Relaxed structures from a DFT study of the reaction N-H* + Ge(NMe2)4 → N-Ge(NMe2)3* + HNMe2 (first ligand exchange) on β-Si3N4(0001) with 6.0 NH2 and 6.0 NH per nm²

They can include metastable forms, forms that only their symmetry keeps from distorting, and reference structures, such as a clean host or a free molecule. Many lattices were held, and may come from another functional. Learned potentials proposed many of the starting structures, and made any amorphous part.

A slab (8 C, 1 Ge, 69 H, 73 N and 45 Si atoms), relaxed in r2SCAN+rVV10 with the first 60 atoms held:
196
Lattice="13.1581 0 0 -6.5791 11.3953 0 0 0 30" pbc="T T F"
H 10.907 0.976 6
H 6.859 1.361 6
H 1.971 1.461 6
H 4.328 4.775 6
H 0.28 5.159 6
H 8.55 5.26 6
H -2.251 8.573 6
H 6.859 8.958 6
H 1.971 9.058 6
H 4.546 1.866 6.36
H -0.657 2.727 6.36
H 9.269 3.005 6.359
H -2.033 5.664 6.36
H 5.922 6.525 6.36
H 2.689 6.803 6.359
H 4.546 9.463 6.36
H -0.657 10.323 6.36
H -3.89 10.602 6.359
N 8.772 0 7.197
Si 10.487 0.212 7.197
Si 7.731 1.379 7.197
Si 1.52 2.207 7.197
N -0.203 2.392 7.197
N 4.609 2.426 7.197
N 8.752 2.779 7.197
N 2.193 3.798 7.197
Si 3.908 4.011 7.197
Si 1.152 5.177 7.197
Si 8.099 6.006 7.197
N -1.97 6.225 7.197
N 6.376 6.191 7.197
N 2.173 6.577 7.197
N -4.386 7.597 7.197
Si -2.672 7.809 7.197
Si 7.731 8.975 7.197
Si 1.52 9.804 7.197
N -0.203 9.989 7.197
N 4.609 10.023 7.197
N -4.406 10.375 7.197
N 4.386 0 8.649
N 10.985 1.02 8.649
N 1.97 1.372 8.649
N 6.783 1.406 8.649
Si 5.059 1.591 8.649
Si -1.152 2.42 8.649
Si 9.251 3.586 8.649
N -2.193 3.799 8.649
N 4.406 4.818 8.649
N 0.203 5.205 8.649
N 8.549 5.171 8.649
Si -1.52 5.389 8.649
Si 5.427 6.218 8.649
Si 2.672 7.384 8.649
N 4.386 7.597 8.649
N -2.173 8.617 8.649
N 1.97 8.969 8.649
N 6.782 9.003 8.649
Si 5.059 9.188 8.649
Si -1.152 10.017 8.649
Si -3.908 11.183 8.649
N 8.772 -0.001 10.131
Si 10.493 0.2 10.102
Si 7.738 1.39 10.102
Si 1.506 2.208 10.101
N -0.219 2.392 10.094
N 4.617 2.414 10.093
N 8.76 2.792 10.095
N 2.193 3.799 10.131
Si 3.914 3.999 10.101
Si 1.159 5.189 10.101
Si 8.085 6.006 10.102
N -1.962 6.212 10.095
N 6.361 6.19 10.094
N 2.181 6.59 10.093
N -4.385 7.597 10.132
Si -2.664 7.798 10.101
Si 7.738 8.987 10.101
Si 1.506 9.803 10.102
N -0.219 9.99 10.094
N 4.617 10.009 10.094
N -4.398 10.388 10.093
N 4.385 0.001 11.643
N 10.991 1.002 11.556
N 1.951 1.375 11.555
N 6.795 1.425 11.556
Si 5.075 1.588 11.554
Si -1.163 2.408 11.555
Si 9.248 3.601 11.556
N -2.192 3.799 11.646
N 4.414 4.798 11.556
N 0.216 5.219 11.555
N 8.531 5.174 11.556
Si -1.504 5.386 11.556
Si 5.416 6.205 11.555
Si 2.667 7.399 11.554
N 4.386 7.594 11.645
N -2.164 8.6 11.555
N 1.948 8.97 11.555
N 6.794 9.017 11.554
Si 5.073 9.182 11.556
Si -1.162 10.009 11.555
Si -3.912 11.198 11.554
N -0.158 2.421 12.937
N 4.556 2.447 12.937
N 8.76 2.726 12.94
N -2.02 6.249 12.939
N 6.421 6.22 12.938
N 2.185 6.51 12.933
N -0.158 10.034 12.937
N 4.553 10.042 12.936
N -4.401 10.321 12.935
Si 10.477 0.223 13.017
Si 7.726 1.367 13.017
Si 1.535 2.206 13.018
Si 3.897 4.021 13.017
Si 1.145 5.155 13.016
Si 8.115 6.008 13.018
Si -2.684 7.823 13.015
Si 7.726 8.961 13.015
Si 1.538 9.81 13.018
N 8.771 0.005 13.18
N 2.194 3.794 13.183
N -4.387 7.596 13.18
H 4.127 1.813 13.613
H 9.521 2.672 13.619
H -0.496 3.1 13.62
H -2.451 5.616 13.614
H 2.954 6.445 13.603
H 6.087 6.909 13.615
H 4.116 9.414 13.615
H -3.641 10.268 13.615
H -0.484 10.736 13.604
N 10.932 1.111 14.429
N 6.712 1.306 14.419
N 2.094 1.372 14.425
N 4.339 4.927 14.423
N 0.138 5.085 14.419
N 8.678 5.176 14.425
H 1.831 7.978 14.422
N -2.239 8.74 14.411
N 6.722 8.895 14.416
N 2.097 8.955 14.402
H 1.786 0.416 14.549
H 11.92 1.31 14.531
H 6.033 2.051 14.513
H 8.375 4.219 14.55
H 5.32 5.143 14.545
H -0.542 5.824 14.534
H -1.261 8.989 14.491
H 6.037 9.63 14.532
H 10.554 0.707 15.277
H 7.217 1.158 15.283
H 2.012 1.903 15.282
H 3.924 4.591 15.282
H 0.633 4.897 15.281
H 8.604 5.707 15.283
H -2.615 8.4 15.287
H 7.211 8.7 15.28
H 1.887 9.387 15.299
H 4.257 7.67 15.84
H -0.077 7.777 15.97
H 4.566 9.285 16.509
H -0.683 10.204 16.523
H 8.4 0.1 16.616
H 1.385 7.113 16.699
C 4.557 8.218 16.746
C 0.498 7.718 16.903
H 5.585 7.911 16.994
H 9.673 1.247 17.069
N 0.884 9.049 17.336
H 3.272 5.94 17.381
C 8.971 0.497 17.459
C -0.264 9.924 17.502
H -0.121 7.189 17.648
N 3.679 7.966 17.87
H 0.01 10.845 18.02
H 8.277 1.037 18.13
H -1.072 9.445 18.078
N 3.121 10.824 18.103
C 3.597 6.569 18.229
Ge 2.399 9.154 18.369
H 4.582 6.192 18.545
H 11.324 0.621 18.677
H 2.894 6.423 19.052
C 4.046 11.293 19.116
H 4.635 10.458 19.506
H 10.128 0.393 19.969
H 0.025 9.214 20.031
N 2.048 8.671 20.112
H 4.041 8.169 20.52
C 0.847 9.169 20.748
C 3.143 8.502 21.046
H 0.972 10.173 21.192
H 0.542 8.493 21.558
H 3.388 9.429 21.592
H 2.886 7.739 21.795

A slab (8 C, 1 Ge, 69 H, 73 N and 45 Si atoms), relaxed in r2SCAN+rVV10 with the first 60 atoms held:
196
Lattice="13.1581 0 0 -6.5791 11.3953 0 0 0 30" pbc="T T F"
H 10.907 0.976 6
H 6.859 1.361 6
H 1.971 1.461 6
H 4.328 4.775 6
H 0.28 5.159 6
H 8.55 5.26 6
H -2.251 8.573 6
H 6.859 8.958 6
H 1.971 9.058 6
H 4.546 1.866 6.36
H -0.657 2.727 6.36
H 9.269 3.005 6.359
H -2.033 5.664 6.36
H 5.922 6.525 6.36
H 2.689 6.803 6.359
H 4.546 9.463 6.36
H -0.657 10.323 6.36
H -3.89 10.602 6.359
N 8.772 0 7.197
Si 10.487 0.212 7.197
Si 7.731 1.379 7.197
Si 1.52 2.207 7.197
N -0.203 2.392 7.197
N 4.609 2.426 7.197
N 8.752 2.779 7.197
N 2.193 3.798 7.197
Si 3.908 4.011 7.197
Si 1.152 5.177 7.197
Si 8.099 6.006 7.197
N -1.97 6.225 7.197
N 6.376 6.191 7.197
N 2.173 6.577 7.197
N -4.386 7.597 7.197
Si -2.672 7.809 7.197
Si 7.731 8.975 7.197
Si 1.52 9.804 7.197
N -0.203 9.989 7.197
N 4.609 10.023 7.197
N -4.406 10.375 7.197
N 4.386 0 8.649
N 10.985 1.02 8.649
N 1.97 1.372 8.649
N 6.783 1.406 8.649
Si 5.059 1.591 8.649
Si -1.152 2.42 8.649
Si 9.251 3.586 8.649
N -2.193 3.799 8.649
N 4.406 4.818 8.649
N 0.203 5.205 8.649
N 8.549 5.171 8.649
Si -1.52 5.389 8.649
Si 5.427 6.218 8.649
Si 2.672 7.384 8.649
N 4.386 7.597 8.649
N -2.173 8.617 8.649
N 1.97 8.969 8.649
N 6.782 9.003 8.649
Si 5.059 9.188 8.649
Si -1.152 10.017 8.649
Si -3.908 11.183 8.649
Si 10.493 0.199 10.103
Si 7.74 1.391 10.102
Si 1.504 2.209 10.098
N -0.219 2.394 10.09
N 4.615 2.413 10.089
N 8.762 2.792 10.096
N 2.19 3.801 10.13
Si 3.91 3.995 10.096
Si 1.158 5.194 10.102
Si 8.088 6.007 10.101
N -1.964 6.212 10.091
N 6.361 6.189 10.094
N 2.179 6.598 10.1
N -4.387 7.598 10.129
Si -2.665 7.798 10.102
Si 7.737 8.988 10.101
Si 1.506 9.802 10.114
N -0.217 9.984 10.095
N 4.614 10.006 10.095
N -4.401 10.389 10.09
N 2.193 11.394 10.137
Si 5.075 1.577 11.542
Si -1.165 2.412 11.548
Si 5.411 6.2 11.545
Si -3.91 11.201 11.546
N 10.997 1 11.556
N 1.95 1.378 11.551
N 6.796 1.431 11.555
Si 9.247 3.603 11.559
N -2.193 3.801 11.641
N 4.405 4.797 11.55
N 0.215 5.23 11.556
N 8.529 5.175 11.556
Si -1.507 5.39 11.554
Si 2.661 7.408 11.564
N -2.168 8.594 11.555
N 1.946 8.98 11.589
N 6.793 9.021 11.556
Si 5.073 9.179 11.556
Si -1.163 9.997 11.556
N -2.191 11.389 11.631
N 4.383 7.59 11.655
N 4.524 2.429 12.912
N -0.153 2.45 12.92
N 8.764 2.727 12.945
N 6.423 6.199 12.923
N -2.024 6.253 12.931
N -0.158 10.035 12.936
N 4.533 10.031 12.934
N -4.397 10.329 12.925
Si 10.487 0.232 13.027
Si 7.719 1.375 13.025
Si 1.534 2.214 13.01
Si 3.892 4.008 13.002
Si 1.134 5.162 13.021
Si 8.122 6.008 13.02
N 2.182 6.52 12.954
Si -2.687 7.825 13.027
Si 7.737 8.97 13.017
Si 1.531 9.833 13.064
N 8.776 0.02 13.209
N 2.19 3.805 13.187
N 8.763 7.597 13.169
H 4.085 1.796 13.582
H 9.519 2.68 13.632
H -0.49 3.136 13.599
H -2.416 5.618 13.627
H 2.969 6.425 13.597
H 4.102 9.402 13.61
H -3.636 10.282 13.606
H -0.53 10.7 13.615
H 5.994 6.745 13.662
N 11.017 1.092 14.42
N 6.651 1.34 14.38
H 11.997 1.349 14.377
N 2.082 1.373 14.416
H 5.936 2.056 14.389
N 4.388 4.869 14.415
N 0.118 5.088 14.414
N 8.662 5.195 14.436
H 1.784 7.977 14.352
N -2.249 8.719 14.414
H 1.761 0.421 14.536
N 2 8.969 14.493
N 6.86 9.079 14.499
H 6.039 9.676 14.483
H 8.378 4.242 14.613
H 5.386 4.968 14.555
H -0.532 5.848 14.564
H -1.27 8.883 14.588
H 6.661 8.226 15.001
H 10.845 0.536 15.257
H 7.052 1.21 15.296
H 1.998 1.898 15.277
H 3.937 4.557 15.266
H 0.593 4.84 15.271
H 8.746 5.749 15.277
H 4.521 7.299 15.328
H -2.785 8.614 15.273
H 8.693 0.686 15.787
H -0.361 10.283 15.774
H 2.359 6.061 15.898
H -4.788 9.45 15.948
Ge 2.259 9.195 16.296
C 4.521 7.609 16.387
H -3.214 11.189 16.356
H 5.054 8.56 16.468
C 9.086 0.503 16.787
N -4.21 9.399 16.791
C -0.438 9.998 16.825
N 3.305 10.674 16.769
C 2.463 6.476 16.913
H 5.089 6.853 16.949
N 3.184 7.738 16.941
H 9.723 1.359 17.041
H -1.393 9.474 16.965
N 0.673 9.16 17.219
C -3.81 10.748 17.16
H 1.459 6.605 17.325
H 1.912 0.019 17.368
H -0.487 10.933 17.414
H 8.26 0.471 17.518
H 2.995 5.734 17.524
H 7.795 7.796 17.489
C -5.01 8.773 17.83
H 7.268 9.371 18.128
H 4.496 9.581 18.143
C 3.979 10.536 18.061
H -3.19 10.717 18.062
H 4.718 11.341 18.165
H -4.399 8.615 18.725
C 0.711 8.941 18.653
H 1.594 8.361 18.931
H 3.284 10.612 18.914
H -0.183 8.386 18.975
H 0.73 9.887 19.223

A slab (8 C, 1 Ge, 69 H, 73 N and 45 Si atoms), relaxed in r2SCAN+rVV10 with the first 60 atoms held:
196
Lattice="13.1581 0 0 -6.5791 11.3953 0 0 0 30" pbc="T T F"
H 10.907 0.976 6
H 6.859 1.361 6
H 1.971 1.461 6
H 4.328 4.775 6
H 0.28 5.159 6
H 8.55 5.26 6
H -2.251 8.573 6
H 6.859 8.958 6
H 1.971 9.058 6
H 4.546 1.866 6.36
H -0.657 2.727 6.36
H 9.269 3.005 6.359
H -2.033 5.664 6.36
H 5.922 6.525 6.36
H 2.689 6.803 6.359
H 4.546 9.463 6.36
H -0.657 10.323 6.36
H -3.89 10.602 6.359
N 8.772 0 7.197
Si 10.487 0.212 7.197
Si 7.731 1.379 7.197
Si 1.52 2.207 7.197
N -0.203 2.392 7.197
N 4.609 2.426 7.197
N 8.752 2.779 7.197
N 2.193 3.798 7.197
Si 3.908 4.011 7.197
Si 1.152 5.177 7.197
Si 8.099 6.006 7.197
N -1.97 6.225 7.197
N 6.376 6.191 7.197
N 2.173 6.577 7.197
N -4.386 7.597 7.197
Si -2.672 7.809 7.197
Si 7.731 8.975 7.197
Si 1.52 9.804 7.197
N -0.203 9.989 7.197
N 4.609 10.023 7.197
N -4.406 10.375 7.197
N 4.386 0 8.649
N 10.985 1.02 8.649
N 1.97 1.372 8.649
N 6.783 1.406 8.649
Si 5.059 1.591 8.649
Si -1.152 2.42 8.649
Si 9.251 3.586 8.649
N -2.193 3.799 8.649
N 4.406 4.818 8.649
N 0.203 5.205 8.649
N 8.549 5.171 8.649
Si -1.52 5.389 8.649
Si 5.427 6.218 8.649
Si 2.672 7.384 8.649
N 4.386 7.597 8.649
N -2.173 8.617 8.649
N 1.97 8.969 8.649
N 6.782 9.003 8.649
Si 5.059 9.188 8.649
Si -1.152 10.017 8.649
Si -3.908 11.183 8.649
Si 10.493 0.199 10.102
Si 7.739 1.389 10.099
Si 1.505 2.207 10.102
N -0.219 2.39 10.095
N 4.616 2.414 10.093
N 8.76 2.791 10.092
N 2.193 3.798 10.132
Si 3.914 3.999 10.101
Si 1.159 5.189 10.101
Si 8.085 6.006 10.101
N -1.961 6.211 10.095
N 6.36 6.19 10.095
N 2.181 6.59 10.094
N -4.385 7.597 10.132
Si -2.663 7.797 10.102
Si 7.739 8.987 10.1
Si 1.505 9.803 10.102
N -0.219 9.989 10.094
N 4.619 10.009 10.095
N -4.397 10.388 10.094
N 2.193 11.394 10.13
N 6.793 1.421 11.55
N 4.387 0 11.644
N 10.989 1 11.555
N 1.951 1.374 11.556
Si 5.074 1.587 11.552
Si -1.164 2.403 11.557
Si 9.249 3.6 11.552
N -2.191 3.796 11.645
N 4.412 4.801 11.556
N 0.215 5.214 11.555
N 8.532 5.173 11.555
Si -1.504 5.382 11.554
Si 5.415 6.209 11.556
Si 2.666 7.401 11.556
N 4.385 7.599 11.65
N -2.164 8.598 11.558
N 1.947 8.972 11.555
N 6.797 9.017 11.556
Si 5.076 9.186 11.557
Si -1.161 10.006 11.557
Si -3.909 11.198 11.554
N -0.16 2.411 12.94
N 4.555 2.45 12.933
N 8.762 2.721 12.932
N -2.016 6.245 12.938
N 6.423 6.223 12.937
N 2.178 6.509 12.93
N -0.159 10.022 12.94
N 4.565 10.051 12.941
N -4.394 10.318 12.936
Si 10.473 0.228 13.022
Si 7.726 1.363 13.008
Si 1.534 2.203 13.019
Si 3.894 4.024 13.016
Si 1.143 5.154 13.017
Si 8.118 6.006 13.017
Si -2.676 7.819 13.02
Si 7.733 8.957 13.013
Si 1.536 9.803 13.023
N 2.191 3.792 13.186
N -4.381 7.593 13.183
N 2.19 11.393 13.177
H 4.132 1.815 13.612
H 9.53 2.656 13.603
H -0.502 3.085 13.626
H -2.44 5.611 13.618
H 2.935 6.468 13.614
H 6.089 6.91 13.615
H 4.122 9.414 13.606
H -3.634 10.269 13.616
H -0.494 10.706 13.62
N 10.885 1.128 14.432
N 6.717 1.324 14.41
N 2.099 1.368 14.425
N 4.341 4.927 14.424
N 0.141 5.089 14.428
N 8.672 5.161 14.421
N -2.229 8.719 14.428
N 2.101 8.944 14.399
N 6.727 8.898 14.416
H 6.044 2.077 14.488
H 8.369 4.2 14.518
H 5.325 5.135 14.537
H -0.528 5.838 14.549
H 1.79 7.989 14.507
H -1.246 8.932 14.54
H 6.055 9.649 14.511
H 1.79 0.413 14.552
H 11.858 1.335 14.61
H 10.371 0.874 15.272
H 7.253 1.231 15.264
H 2.03 1.901 15.282
H 3.937 4.577 15.284
H 0.649 4.903 15.283
H 8.566 5.673 15.288
H -2.633 8.372 15.289
H 7.226 8.734 15.282
H 2.178 9.423 15.289
H 4.454 8.596 15.903
H 4.609 10.323 16.216
H 0.565 10.77 16.206
H 8.855 2.688 16.561
C 4.439 9.355 16.694
H 2.675 7.347 16.898
H -0.125 9.281 16.86
H 11.252 2.097 17.02
C -0.005 10.364 17.044
H -1.004 10.82 17.012
H 7.607 1.667 17.322
N 9.567 0.898 17.4
C 8.637 2.02 17.407
H 5.284 9.143 17.374
N 3.148 9.337 17.352
H 11.621 0.517 17.727
C 10.911 1.349 17.749
C 2.741 8.011 17.773
H 1.756 8.047 18.247
H 8.705 2.621 18.33
N 0.65 10.638 18.31
Ge 2.471 10.749 18.293
H 3.443 7.544 18.485
H 10.96 1.814 18.748
H -0.251 8.971 19.277
C -0.052 10.046 19.431
H -1.024 10.538 19.573
H 4.556 9.348 19.699
N 3.013 10.719 20.051
H 5.122 10.91 20.331
H 0.527 10.149 20.35
C 4.308 10.165 20.381
H 8.262 0.864 20.567
C 9.222 0.448 20.888
H 9.966 1.262 20.87
H 4.3 9.758 21.402
H 9.114 0.128 21.934

A slab (8 C, 1 Ge, 69 H, 73 N and 45 Si atoms), relaxed in r2SCAN+rVV10 with the first 60 atoms held:
196
Lattice="13.1581 0 0 -6.5791 11.3953 0 0 0 30" pbc="T T F"
H 10.907 0.976 6
H 6.859 1.361 6
H 1.971 1.461 6
H 4.328 4.775 6
H 0.28 5.159 6
H 8.55 5.26 6
H -2.251 8.573 6
H 6.859 8.958 6
H 1.971 9.058 6
H 4.546 1.866 6.36
H -0.657 2.727 6.36
H 9.269 3.005 6.359
H -2.033 5.664 6.36
H 5.922 6.525 6.36
H 2.689 6.803 6.359
H 4.546 9.463 6.36
H -0.657 10.323 6.36
H -3.89 10.602 6.359
N 8.772 0 7.197
Si 10.487 0.212 7.197
Si 7.731 1.379 7.197
Si 1.52 2.207 7.197
N -0.203 2.392 7.197
N 4.609 2.426 7.197
N 8.752 2.779 7.197
N 2.193 3.798 7.197
Si 3.908 4.011 7.197
Si 1.152 5.177 7.197
Si 8.099 6.006 7.197
N -1.97 6.225 7.197
N 6.376 6.191 7.197
N 2.173 6.577 7.197
N -4.386 7.597 7.197
Si -2.672 7.809 7.197
Si 7.731 8.975 7.197
Si 1.52 9.804 7.197
N -0.203 9.989 7.197
N 4.609 10.023 7.197
N -4.406 10.375 7.197
N 4.386 0 8.649
N 10.985 1.02 8.649
N 1.97 1.372 8.649
N 6.783 1.406 8.649
Si 5.059 1.591 8.649
Si -1.152 2.42 8.649
Si 9.251 3.586 8.649
N -2.193 3.799 8.649
N 4.406 4.818 8.649
N 0.203 5.205 8.649
N 8.549 5.171 8.649
Si -1.52 5.389 8.649
Si 5.427 6.218 8.649
Si 2.672 7.384 8.649
N 4.386 7.597 8.649
N -2.173 8.617 8.649
N 1.97 8.969 8.649
N 6.782 9.003 8.649
Si 5.059 9.188 8.649
Si -1.152 10.017 8.649
Si -3.908 11.183 8.649
N 8.772 -0.001 10.13
Si 10.493 0.2 10.102
Si 7.739 1.389 10.1
Si 1.505 2.207 10.102
N -0.219 2.391 10.094
N 4.616 2.412 10.093
N 8.761 2.791 10.094
N 2.193 3.797 10.133
Si 3.914 3.998 10.101
Si 1.16 5.189 10.101
Si 8.085 6.005 10.102
N -1.96 6.212 10.094
N 6.36 6.189 10.094
N 2.182 6.59 10.093
N -4.385 7.596 10.132
Si -2.664 7.798 10.102
Si 7.739 8.987 10.1
Si 1.505 9.803 10.103
N -0.219 9.989 10.094
N 4.618 10.01 10.094
N -4.398 10.389 10.094
N 4.386 0 11.644
N 10.991 1.002 11.557
N 1.948 1.373 11.558
N 6.794 1.422 11.553
Si 5.075 1.586 11.553
Si -1.164 2.408 11.555
Si 9.248 3.6 11.555
N -2.192 3.799 11.644
N 4.412 4.799 11.556
N 0.216 5.218 11.556
N 8.531 5.173 11.556
Si -1.503 5.385 11.554
Si 5.416 6.206 11.556
Si 2.667 7.401 11.554
N 4.387 7.596 11.646
N -2.166 8.598 11.557
N 1.946 8.97 11.556
N 6.795 9.017 11.554
Si 5.075 9.183 11.555
Si -1.162 10.005 11.556
Si -3.911 11.198 11.555
N -0.161 2.427 12.939
N 4.553 2.447 12.933
N 8.762 2.72 12.935
N -2.016 6.247 12.938
N 6.423 6.219 12.938
N 2.185 6.512 12.932
N -0.16 10.02 12.94
N 4.556 10.044 12.936
N -4.398 10.318 12.937
Si 10.472 0.225 13.02
Si 7.726 1.362 13.013
Si 1.533 2.207 13.02
Si 3.894 4.021 13.015
Si 1.146 5.159 13.017
Si 8.118 6.005 13.018
Si -2.678 7.82 13.018
Si 7.729 8.957 13.012
Si 1.535 9.803 13.024
N 2.191 3.794 13.186
N -4.383 7.594 13.182
N 2.189 11.393 13.178
H 4.133 1.813 13.614
H 9.518 2.664 13.62
H -0.493 3.12 13.613
H -2.441 5.613 13.616
H 2.948 6.457 13.608
H 6.089 6.908 13.614
H 4.105 9.408 13.598
H -3.637 10.265 13.615
H -0.494 10.709 13.616
N 10.915 1.112 14.435
N 6.711 1.316 14.411
N 2.089 1.368 14.426
N 4.342 4.924 14.421
N 0.144 5.097 14.425
N 8.68 5.171 14.423
N -2.232 8.721 14.426
N 6.719 8.887 14.412
N 2.105 8.956 14.405
H 1.788 0.409 14.542
H 11.896 1.361 14.49
H 6.043 2.07 14.505
H 8.38 4.213 14.548
H 5.326 5.133 14.535
H -0.528 5.843 14.545
H 1.839 7.986 14.5
H -1.249 8.939 14.536
H 6.045 9.635 14.52
H 10.617 0.646 15.289
H 7.217 1.162 15.272
H 2.008 1.893 15.287
H 3.933 4.583 15.281
H 0.645 4.904 15.283
H 8.61 5.7 15.283
H -2.639 8.381 15.288
H 7.219 8.71 15.274
H 2.139 9.432 15.303
H 4.281 8.33 15.937
H 12.741 0.132 16.287
H 0.368 10.684 16.433
H 3.583 6.859 16.626
H 5.342 7.063 16.563
C 4.397 7.597 16.738
H 0.561 8.229 16.732
H 8.288 0.311 16.975
H 6.055 9.898 16.981
H 10.993 1.864 17.177
C 5.877 10.955 17.18
C 1.076 10.86 17.255
N 1.892 9.681 17.461
N 4.479 11.179 17.508
C 1.108 8.477 17.655
H 1.761 7.633 17.895
C 10.825 1.139 17.985
N 4.403 8.233 18.041
H 6.55 11.263 17.999
H 0.487 11.145 18.145
H 9.8 1.259 18.342
Ge 3.525 9.814 18.288
H 0.362 8.572 18.462
H 11.496 1.409 18.818
H 3.74 6.519 19.118
H 5.494 6.774 19.083
C 4.527 7.294 19.133
H 4.473 7.809 20.094
N 3.329 10.24 20.058
H 1.359 9.556 20.203
H 5.318 10.883 20.186
C 2.226 9.733 20.841
C 4.504 10.558 20.84
H 2.463 8.79 21.365
H 4.871 9.701 21.431
H 4.293 11.375 21.545
H 1.933 10.466 21.606

A slab (8 C, 1 Ge, 69 H, 73 N and 45 Si atoms), relaxed in r2SCAN+rVV10 with the first 60 atoms held:
196
Lattice="13.1581 0 0 -6.5791 11.3953 0 0 0 30" pbc="T T F"
H 10.907 0.976 6
H 6.859 1.361 6
H 1.971 1.461 6
H 4.328 4.775 6
H 0.28 5.159 6
H 8.55 5.26 6
H -2.251 8.573 6
H 6.859 8.958 6
H 1.971 9.058 6
H 4.546 1.866 6.36
H -0.657 2.727 6.36
H 9.269 3.005 6.359
H -2.033 5.664 6.36
H 5.922 6.525 6.36
H 2.689 6.803 6.359
H 4.546 9.463 6.36
H -0.657 10.323 6.36
H -3.89 10.602 6.359
N 8.772 0 7.197
Si 10.487 0.212 7.197
Si 7.731 1.379 7.197
Si 1.52 2.207 7.197
N -0.203 2.392 7.197
N 4.609 2.426 7.197
N 8.752 2.779 7.197
N 2.193 3.798 7.197
Si 3.908 4.011 7.197
Si 1.152 5.177 7.197
Si 8.099 6.006 7.197
N -1.97 6.225 7.197
N 6.376 6.191 7.197
N 2.173 6.577 7.197
N -4.386 7.597 7.197
Si -2.672 7.809 7.197
Si 7.731 8.975 7.197
Si 1.52 9.804 7.197
N -0.203 9.989 7.197
N 4.609 10.023 7.197
N -4.406 10.375 7.197
N 4.386 0 8.649
N 10.985 1.02 8.649
N 1.97 1.372 8.649
N 6.783 1.406 8.649
Si 5.059 1.591 8.649
Si -1.152 2.42 8.649
Si 9.251 3.586 8.649
N -2.193 3.799 8.649
N 4.406 4.818 8.649
N 0.203 5.205 8.649
N 8.549 5.171 8.649
Si -1.52 5.389 8.649
Si 5.427 6.218 8.649
Si 2.672 7.384 8.649
N 4.386 7.597 8.649
N -2.173 8.617 8.649
N 1.97 8.969 8.649
N 6.782 9.003 8.649
Si 5.059 9.188 8.649
Si -1.152 10.017 8.649
Si -3.908 11.183 8.649
N 8.772 -0.001 10.133
Si 10.493 0.2 10.103
Si 7.739 1.39 10.101
Si 1.505 2.208 10.101
N -0.219 2.39 10.094
N 4.617 2.413 10.092
N 8.761 2.792 10.094
N 2.193 3.798 10.131
Si 3.914 3.999 10.101
Si 1.16 5.19 10.1
Si 8.085 6.006 10.101
N -1.962 6.212 10.093
N 6.361 6.19 10.094
N 2.181 6.591 10.094
N -4.386 7.597 10.132
Si -2.664 7.798 10.102
Si 7.737 8.987 10.102
Si 1.506 9.803 10.104
N -0.219 9.989 10.093
N 4.617 10.009 10.095
N -4.399 10.389 10.094
N 4.385 0 11.641
N 10.992 1 11.558
N 1.95 1.375 11.555
N 6.794 1.424 11.554
Si 5.074 1.586 11.551
Si -1.163 2.406 11.555
Si 9.249 3.602 11.554
N -2.191 3.798 11.643
N 4.414 4.799 11.555
N 0.216 5.219 11.553
N 8.532 5.174 11.555
Si -1.504 5.385 11.553
Si 5.417 6.206 11.555
Si 2.666 7.4 11.556
N 4.385 7.595 11.647
N -2.165 8.599 11.556
N 1.948 8.972 11.56
N 6.794 9.018 11.557
Si 5.073 9.183 11.557
Si -1.163 10.007 11.554
Si -3.912 11.198 11.554
N -0.157 2.423 12.936
N 4.548 2.445 12.93
N 8.764 2.723 12.935
N -2.021 6.247 12.934
N 6.425 6.222 12.936
N 2.183 6.51 12.934
N -0.16 10.034 12.936
N 4.551 10.042 12.939
N -4.4 10.321 12.936
Si 10.475 0.224 13.022
Si 7.725 1.368 13.016
Si 1.536 2.207 13.018
Si 3.897 4.022 13.014
Si 1.144 5.155 13.014
Si 8.119 6.008 13.017
Si -2.679 7.822 13.017
Si 7.726 8.96 13.016
Si 1.534 9.808 13.027
N 8.77 0.004 13.191
N 2.193 3.796 13.185
N -4.384 7.598 13.184
H 4.117 1.811 13.605
H 9.526 2.668 13.614
H -0.49 3.112 13.612
H -2.451 5.613 13.609
H 2.952 6.451 13.604
H 6.087 6.903 13.618
H 4.116 9.409 13.614
H -3.641 10.274 13.618
H -0.498 10.723 13.609
N 10.936 1.124 14.424
N 6.701 1.333 14.41
N 2.096 1.374 14.425
N 4.354 4.92 14.418
N 0.128 5.08 14.41
N 8.685 5.171 14.419
N -2.228 8.722 14.424
N 2.076 8.95 14.418
N 6.722 8.896 14.422
H 11.92 1.344 14.516
H 6.013 2.074 14.466
H 8.384 4.214 14.546
H 5.338 5.125 14.531
H -0.552 5.82 14.524
H 1.782 7.981 14.45
H -1.245 8.937 14.534
H 6.044 9.64 14.534
H 1.784 0.422 14.56
H 10.559 0.76 15.29
H 7.195 1.228 15.286
H 2.034 1.912 15.28
H 3.943 4.583 15.28
H 0.617 4.889 15.275
H 8.632 5.699 15.28
H -2.634 8.384 15.287
H 7.228 8.724 15.282
H 1.911 9.402 15.318
H 2.324 6.481 15.922
H -0.193 10.579 16.082
H 8.719 0.335 16.226
H 4.026 8.913 16.263
H -0.134 6.831 16.792
C 2.558 6.324 16.986
H 5.088 10.113 17.026
H 3.6 6.607 17.147
H 5.507 8.389 17.075
H -0.417 9.123 17.06
C 4.666 9.097 17.132
C 0.016 10.125 17.061
H 2.47 5.243 17.186
N 1.447 10.06 17.301
C 2.085 11.36 17.262
H 3.106 11.297 17.648
C 0.302 6.655 17.791
H -0.514 10.726 17.821
H 8.123 0.722 17.855
N 1.691 7.054 17.885
H 0.206 5.579 17.999
Ge 2.125 8.749 18.406
N 3.933 8.94 18.368
H -0.297 7.193 18.53
H 5.079 10.279 19.548
C 4.694 9.244 19.556
H 5.561 8.575 19.658
H 1.08 10.964 19.861
N 1.387 8.903 20.066
H 4.074 9.124 20.448
H 1.695 6.891 20.532
C 1.193 10.213 20.646
C 1.514 7.841 21.04
H 0.28 10.23 21.258
H 2.028 10.523 21.298
H 0.59 7.747 21.628
H 2.337 8.014 21.755
